DFT results

## bare α-quartz SiO2(0001), closed by siloxane bridges, etch step (*O)2SiF2 + HCl(g) → (*O)SiClF2 + *OH (HCl breaking the Si-O back bond; once the site has reacted with 2 HF), 1.44 nm² cell
r2SCAN+rVV10 results
Si-Cl distance at the transition state (a bond that the reaction forms): 2.43 Å
O-H distance at the transition state (a bond that the reaction forms): 1.19 Å
chlorine–hydrogen separation in the transition state for the bond that breaks: 1.57 angstrom
silicon–oxygen separation in the transition state for the bond that breaks: 1.77 angstrom
lower limit on the imaginary-mode frequency ν_i at the saddle point: 592 1/cm

## Si(100)-(2×1):Cl with one Cl on each dimer atom, etch step (*Ge)2(*GeCl)SiCl + Cl(g) → (*Ge)(*GeCl)SiCl2 + *Ge• (Cl• breaking the Si-Ge back bond, from the Si side; Ge in place of three of the site's Si neighbours), 1.18 nm² cell
r2SCAN+rVV10 results
remark: its electronic state is in doubt; the saddle covers only part of the step; the saddle may be that of another motion
r(Si-Cl) at the TS, bond formed: 2.68 angstrom
interatomic Si-Ge distance in the activated complex (bond cleaved by the reaction): 2.51 angstrom
lower bound on the imaginary frequency of the first-order saddle point: 182 1/cm

## bare Rh(111) surface, reaction SiCl4 → SiCl3* + Cl* (dissociative adsorption), 0.99 nm² cell
r2SCAN+rVV10 results
remark: r2SCAN+rVV10's magnetism here may be an artefact
R(Si-Cl) in the transition-state geometry, bond broken: 2.07 angstrom
minimum possible magnitude of the imaginary frequency at the saddle point: 139 1/cm